Calculated properties

Crystal & Symmetry & System & Functional & Remark & b(⁹¹Zr) (axial hf coupling, A∥ = a + 2b) [MHz] \\
\hline
monoclinic zirconia & P2_1/c, monoclinic & complex formed by a gallium-on-zirconium substitution and a tantalum-on-zirconium substitution (Ga_Zr–Ta_Zr), charge -1, spin 1/2, about C1 symmetry, nucleus: Zr with 7 O at 2.06 to 2.33 Å, 3.27 Å from the atom with the most spin & DD-PBE0 on HSE06 geometries & hardly checked against measurements for such a metal; the isotropic part lacks core polarization & 1.91 \\
zircon-type ZrSiO4 & - & complex formed by an yttrium-on-zirconium substitution and hydrogen at an interstitial site (Y_Zr–H_i), charge -1, spin 1/2, about C1 symmetry, nucleus: Zr with 8 O at 2.16 to 2.35 Å and 1 H at 2.55 Å, with the most spin & DD-PBE0 on HSE06 geometries & hardly checked against measurements for such a metal; this charge is never the stable one; the orbital term is left out, and may be large; the isotropic part lacks core polarization & 26.8 \\
aluminum nitride & - & complex formed by a sulfur-on-nitrogen substitution and a zirconium-on-aluminum substitution (S_N–Zr_Al), charge -1, spin 1/2, about C1 symmetry, nucleus: Zr with 4 N at 2.13 to 2.50 Å and 1 S at 2.42 Å, part of the defect and with the most spin & HSE06 & hardly checked against measurements for such a metal; the ground state is unsure; the orbital term is left out, and may be large; the isotropic part lacks core polarization & 11.5 \\
ordered Hf0.5Zr0.5O2 & Pc, monoclinic & complex formed by an aluminum-on-hafnium substitution and a tungsten-on-hafnium substitution (Al_Hf–W_Hf), polar orthorhombic phase, Hf and Zr in alternate (001) planes, charge -1, spin 1, about C1 symmetry, nucleus: Zr with 7 O at 2.02 to 2.34 Å, 3.41 Å from the atom with the most spin & DD-PBE0 on HSE06 geometries & hardly checked against measurements for such a metal; the isotropic part lacks core polarization & 0.24 \\
alpha-quartz silica & P3_221, trigonal & complex formed by a sulfur-on-oxygen substitution and a zirconium-on-silicon substitution (S_O–Zr_Si), charge +1, spin 1/2, about C1 symmetry, nucleus: Zr with 5 O at 1.90 to 2.57 Å and 1 S at 2.75 Å, part of the defect, 2.75 Å from the atom with the most spin & PBEsol on HSE06 geometries & the isotropic part lacks core polarization & 0.29 \\
monoclinic HfO2 & P21/c & W on Hf's site next to Zr on Hf's site, charge 0, spin 1, about C1 symmetry, nucleus: Zr with 7 O at 2.04 to 2.27 Å, part of the defect, 3.91 Å from the atom with the most spin & HSE06 & hardly checked against measurements for such a metal; the isotropic part lacks core polarization & 0.29 \\